## Mn2NbO6Sc [R3, #146]
PBE+U results
formation enthalpy: -2.88 eV atom⁻¹

## Cs2CuCl4 [I4/mmm]
DFT (PBEsol) results
formation enthalpy: -1.44 eV atom⁻¹